compound, case, method, remark, "E_seg (best site, relative to the matching site in bulk CuAl2, negative if bound) [eV]"
Ta substituting for Cu at the (211) twin boundary in θ-CuAl2, 1.36 solute atoms per nm², GGA-PBEsol, "not checked against measurements; may include another fault beside the boundary; a lower, rearranged form isn't counted", -0.75